Relaxed structures from a DFT study of the reaction SiH3Cl* → SiH2Cl* + H* on Si-terminated CoSi2(111) precovered with 1.8 PF3 per nm²

They can include metastable forms and reference structures, such as a clean host or a free molecule. Learned potentials proposed many of the starting structures, and made any amorphous part.

A slab (Co36F6P2Si72), relaxed in rev-vdW-DF2 with the first 54 atoms held:
116
Lattice="11.3475 0 0 -5.6737 9.8272 0 0 0 30" pbc="T T F"
Si 0 2.184 6
Si 3.783 2.184 6
Si 7.565 2.184 6
Si -1.891 5.46 6
Si 1.891 5.46 6
Si 5.674 5.46 6
Si -3.782 8.735 6
Si 0 8.735 6
Si 3.783 8.735 6
Co 1.891 1.092 6.772
Co 5.674 1.092 6.772
Co 9.456 1.092 6.772
Co 0 4.368 6.772
Co 3.783 4.368 6.772
Co 7.565 4.368 6.772
Co -1.891 7.643 6.772
Co 1.891 7.643 6.772
Co 5.674 7.643 6.772
Si 0 0 7.544
Si 3.783 0 7.544
Si 7.565 0 7.544
Si -1.891 3.276 7.544
Si 1.891 3.276 7.544
Si 5.674 3.276 7.544
Si -3.783 6.552 7.544
Si 0 6.552 7.544
Si 3.783 6.552 7.544
Si 1.891 1.092 9.088
Si 5.674 1.092 9.088
Si 9.456 1.092 9.088
Si 0 4.368 9.088
Si 3.783 4.368 9.088
Si 7.565 4.368 9.088
Si -1.891 7.643 9.088
Si 1.891 7.643 9.088
Si 5.674 7.643 9.088
Co 0 0 9.861
Co 3.783 0 9.861
Co 7.565 0 9.861
Co -1.891 3.276 9.861
Co 1.891 3.276 9.861
Co 5.674 3.276 9.861
Co -3.783 6.552 9.861
Co 0 6.552 9.861
Co 3.783 6.552 9.861
Si 0 2.184 10.633
Si 3.783 2.184 10.633
Si 7.565 2.184 10.633
Si -1.891 5.46 10.633
Si 1.891 5.46 10.633
Si 5.674 5.46 10.633
Si -3.782 8.735 10.633
Si 0 8.735 10.633
Si 3.783 8.735 10.633
Si 3.795 0.018 12.187
Si -1.881 3.269 12.174
Si 1.883 3.259 12.186
Si 5.703 3.259 12.186
Si 0.031 6.534 12.188
Si 7.555 6.532 12.187
Si 3.793 6.566 12.186
Si -5.66 9.819 12.174
Si 1.902 9.822 12.174
Co -1.88 5.453 12.917
Co -3.77 8.728 12.916
Co 0.011 8.729 12.917
Co -0.016 2.162 12.962
Co 3.792 2.211 12.963
Co 7.599 2.164 12.961
Co 1.928 5.438 12.962
Co 5.655 5.437 12.963
Co 3.793 8.76 12.962
Si 1.897 1.087 13.694
Si 5.681 1.088 13.695
Si 0.005 4.362 13.694
Si 7.572 4.363 13.695
Si -1.885 7.64 13.68
Si 1.898 7.642 13.694
Si 5.681 7.641 13.694
Si 9.46 1.09 13.761
Si 3.787 4.365 13.788
Si -1.894 5.489 15.206
Si -3.761 8.723 15.205
Si -0.027 8.723 15.206
Si -0.055 2.156 15.264
Si 3.779 2.207 15.275
Si 7.612 2.156 15.263
Si 1.908 5.45 15.274
Si 5.652 5.451 15.275
Si 3.779 8.796 15.265
Co 1.885 1.094 15.99
Co 5.669 1.094 15.992
Co -0.004 4.37 15.991
Co 7.561 4.37 15.992
Co -1.896 7.646 15.999
Co 1.887 7.645 15.991
Co 5.668 7.647 15.99
Co 9.45 1.095 16.392
Co 3.777 4.37 16.392
Si 1.794 3.225 16.644
Si 5.758 3.227 16.646
Si 3.777 6.66 16.644
Si -1.897 3.396 16.667
Si -3.781 6.56 16.672
Si -0.014 6.559 16.673
Si -5.579 9.772 16.668
Si -1.898 9.821 16.672
Si 1.784 9.771 16.667
P 9.446 1.097 18.46
P 3.77 4.374 18.46
F -0.717 1.78 19.256
F 8.262 1.78 19.255
F 3.77 3.007 19.254
F 2.585 5.059 19.252
F 4.955 5.058 19.254
F 3.772 9.557 19.255
